Calculated properties

Within harmonic transition-state theory on r2SCAN+rVV10//rev-vdW-DF2, the formation of Ni(TMEDA)Cl* and AlH3Cl* from Ni(TMEDA)Cl2* and AlH3* over Al/Ni-terminated NiAl(110) (tmeda: tetramethylethylenediamine) (remark: the same calculation in rev-vdW-DF2 missed its lab check on barriers; the saddle has no imaginary mode on a rigid slab; further bonds break past the saddle) is found to have a log₁₀(k_1/s⁻¹), forward step, per site with θ = 1 for each adsorbed reactant, T = 200 °C of 13.0, a log₁₀(k_1/s⁻¹), forward step, per site with θ = 1 for each adsorbed reactant, T = 300 °C of 13.1, a log₁₀(k_1/s⁻¹), forward step, per site with θ = 1 for each adsorbed reactant, T = 400 °C of 13.1 and a lg(k_rev/s⁻¹) at 300 °C, site-normalised, unit coverages of 1.9.

the cleavage of adsorbed SiH3OCH(CH2N(CH3)2)(CH3) into surface-bound 1-dimethylamino-2-propoxide and SiH3 on the silicon-terminated (111) face of NiSi2 (dmap: 1-dimethylamino-2-propoxide) was studied in harmonic transition-state theory on r2SCAN+rVV10//rev-vdW-DF2 (remark: the same calculation in rev-vdW-DF2 missed its lab check on barriers; it probably has a faster way to split), where its log10(k_f/s⁻¹) at 200 °C equals 6.8, its log10(k_f/s⁻¹) at 300 °C equals 7.6, its log10(k_f/s⁻¹) at 400 °C equals 8.2, its lg(k_rev/s⁻¹) at 300 °C, site-normalised, unit coverages equals -2.8 and its log10 of the reactive sticking probability at 300 °C equals -2.4.

the gas-phase ion-pair formation e⁻ + isoprene → CH2CHCCH2⁺ + CH3⁻ + e⁻ (parent molecule: 2-methyl-1,3-butadiene) was studied in CCSD(T)//ωB97X-D3(BJ) (remark: not checked against measurements), where its E_th (thermochemical, 0 K) equals 11.39 eV.

Within r2SCAN, Ru on Y's site in YAl3N4 in Cm (an ordered alloy) (remark: the spin is unsure) is found to have a number of unpaired electrons per defect of charge +2 of 1, a number of unpaired electrons per defect of charge +1 of 0.0, a number of unpaired electrons per defect of charge 0 of 1, a m_loc(Ru), q = +2, PAW-sphere projection of 0.57 μB and a m_loc(Ru), q = 0, PAW-sphere projection of 0.67 μB.

wurtzite AlN with 33.3% La on the cation sublattice ((0001) film, +2% epitaxial strain, one Al32La16N48 SQS supercell, single-domain state) was studied in r2SCAN (remark: not checked against measurements), where its e33 piezoelectric coefficient equals 1.26 C/m2, its e31 piezoelectric coefficient equals -0.68 C/m2, its e15 piezoelectric coefficient equals -0.63 C/m2 and its piezoelectric modulus e31,f of a laterally clamped film equals -1.22 C/m2.

gaseous Cu(OH2) (name: aquacopper) was studied in ωB97M-V//ωB97X-D3(BJ) (remark: not checked against measurements), where its ionization energy (adiabatic) equals 6.14 eV.

GaEt3 adsorbed on hydroxylated bixbyite In2O3(111), with 3.4 bridging OH per nm² (non-dissociative adsorption, θ = 0.56 nm⁻²) was studied in HSE06-D3//r2SCAN+rVV10 (remark: not checked against measurements; at best metastable, as a reacted form is lower in r2SCAN+rVV10), where its adsorbate binding energy E_b (more negative = stronger binding) equals -1.72 eV.

the third transition state in the aqueous cleavage of the Zr-N bond of ZrF3-NHZr(OH)3 (a cluster model of the oxidised surface of a nitride of Zr) by HF2⁻ (3 further explicit waters, etchant at 1 mol/L, a path on which the metal first binds the new group; at this point: Zr-N breaks) was studied in B3LYP-D4/C-PCM, where its d(Zr–N) for the bond to the leaving group equals 3.424 Å and its imag. freq. (abs. value) equals 114 cm^-1.

Within r2SCAN+rVV10, polar Pca2₁ ZrO2 containing Mg on 3.12% of cation sites together with compensating O-site vacancies on 1.56% of O sites ((001) film, +2% biaxial strain, Zr31MgO63 SQS cell, homogeneous polarization switching via Pbcm with O crossing the cation planes) is found to have an average volume per cation in the transition-state structure of 33.81 Å³ and a calculated bandgap (at the transition state) of 3.51 eV.

Within transition-state theory on optB88-vdW//r2SCAN+rVV10, the reaction O-H* + HfCl4 → O-HfCl3* + HCl on model Ru native oxide: disordered RuO2 overlayer on Ru(0001), 3.8 OH per nm² (1.57 nm² periodic slab, gas held at 10 Pa) (remark: r2SCAN+rVV10 missed its lab check on sticking probabilities; a structure isn't fully relaxed; includes a change of the surface's moments; its electronic state is in doubt; one patch of a glass that a learned potential made; with estimated vibrations) is found to have a log10 of the net rate per site in s⁻¹ at 150 °C, ignoring competing reactions of 0.0, a log10 of the net rate per site in s⁻¹ at 250 °C, ignoring competing reactions of 2.3, a log10 of the net rate per site in s⁻¹ at 350 °C, ignoring competing reactions of 3.6 and a log10 of the net rate per site in s⁻¹ at 450 °C, ignoring competing reactions of 3.8.

The reaction Mo(PhEt)2 → Mo(PhEt)* + PhEt* (Mo(PhEt)2 = bis(ethylbenzene)molybdenum) at a full inhibitor layer of butanal (bound by butanal → C4H7O* + ½ H2; 5.6 per nm²) on bare TiN(100) (1.78 nm² cell, gas at 10 Pa) was studied in transition-state theory on r2SCAN+rVV10 (remark: not checked against measurements; a structure isn't fully relaxed; a surface atom is drawn up, over an unknown barrier; from a constrained structure, not a true saddle; its electronic state is in doubt; the inhibitors move aside, over an unknown barrier; with estimated vibrations), where its log10 of the pre-exponential factor for the reaction from the adsorbed state in s⁻¹ at 250 °C equals 12.8 and its log10 of the forward rate constant from the adsorbed state (s⁻¹) at 250 °C equals -63.2.

Within HSE06-D3(BJ)//r2SCAN+rVV10, the reaction In(acac)2* + F* + Sn(acac)2(g) → In(acac)3* + SnF(acac)(g) at a top In atom (originally bonded to 6 F) on (01-12) facet of InF3 (A = 1.17 nm² per surface cell) (remark: not checked against measurements; a state may be metastable; crowded by its periodic images) is found to have a ligand uptake energy (negative = exothermic) of 0.91 eV.

Ruthenium at an interstitial site in diamond cubic silicon in #227 (charge +1, spin 1/2, about D2d symmetry, nucleus: Si with 4 Si at 2.33 to 2.36 Å, 4.8 Å from the atom with the most spin, mean of 4 alike) was studied in r2SCAN on HSE06 geometries (remark: the isotropic part lacks core polarization), where its ²⁹Si isotropic hf coupling (A_xx + A_yy + A_zz)/3 equals 4.23 MHz and its b(²⁹Si) (A∥ = a + 2b) equals 0.20 MHz.

A C atom (bonded to 3 H and C; one of 3 alike) of intact adsorbed GaEt3 on hydroxylated alpha-phase Al2O3 (0001) with 15.3 × 10¹⁴ bridging OH groups per cm² (coverage 0.73 × 10¹⁴ cm⁻²) was studied in r2SCAN ΔSCF on r2SCAN+rVV10 geometries (remark: its lab check passed, but had no case like this), where its binding energy E_b of the carbon 1s level with respect to the vacuum level of the surface without adsorbates (calibrated to one measured line) equals 288.85 eV.

tungsten-doped R3m InGaZnO4 with a dopant concentration of 3.1×10²¹ cm⁻³ (25% of the indium sites) (layered Ga/Zn ordering, periodically repeated neutral impurities, r2SCAN lattice of the pure host crystal, spin-orbit coupling not included) was studied in LAK on r2SCAN geometries (remark: not checked against measurements; dopant states pin the Fermi level, so the carrier count is an estimate), where its band velocity relative to the undoped band's (corrected for the array's band folding, conduction band, at the level that 0.5 electrons per dopant would reach) equals 0.96, its spectral weight kept by the unfolded band (conduction band, at the level that 0.5 electrons per dopant would reach) equals 94 %, its share of the band on W (conduction band, at the level that 0.5 electrons per dopant would reach) equals 3.4 % and its share of the band on the replaced atom before doping (conduction band, at the level that 0.5 electrons per dopant would reach) equals 6.1 %.

the reaction CH3C(CH)N* → CH3C(C)N* + H* on Co(0001) was studied in harmonic transition-state theory on rev-vdW-DF2 (remark: this method missed its lab check on barriers), where its log10(k_f/s⁻¹) at 200 °C equals 7.5, its log10(k_f/s⁻¹) at 300 °C equals 8.5, its log10(k_f/s⁻¹) at 400 °C equals 9.2 and its lg(k_rev/s⁻¹) at 300 °C, site-normalised, unit coverages equals 8.3.